Calculated properties

single Ta adatom on hydroxylated α-Al2O3(0001), with 15.3 bridging OH per nm², unreacted with the surface; r2SCAN+rVV10 (remark: this method missed its lab check; rests on an intact structure that is metastable against reacting with the surface); binding energy against the free atom (positive if bound) 1.50 eV
reaction Ni(CH2CHCH2)(Cp)* → Ni(CH2CHCH2)* + (Cp)* on Ni/Si-terminated NiSi(111) precovered with 13.0 Si per nm², 1.16 nm² cell; rev-vdW-DF2 (remark: this method missed its lab check on clean surfaces' barriers; DFT didn't follow the whole path); activation barrier from the adsorbed reactant 0.79 eV; reverse activation barrier from the separately adsorbed products 2.93 eV; energy of the transition state relative to the gas-phase reactant 0.14 eV
dissociation of CH$_4$* into CH$_3$* and H* on N-terminated ε-TaN(10$\bar{1}$1); harmonic transition-state theory on RPBE//rev-vdW-DF2; log10 of the forward rate constant in s⁻¹ (200 °C) 9.2; log10 of the forward rate constant in s⁻¹ (300 °C) 9.7; log10 of the forward rate constant in s⁻¹ (400 °C) 10.1; log10 of the backward rate constant in s⁻¹ (300 °C, per site at unit coverages) 3.1; log10 of the reaction probability per collision from the gas (300 °C) -4.7
(32$\bar{5}$1) twin boundary of hexagonal close-packed Hf; r2SCAN meta-GGA; radius of the largest interstitial hole, to the nearest nucleus 2.24 Å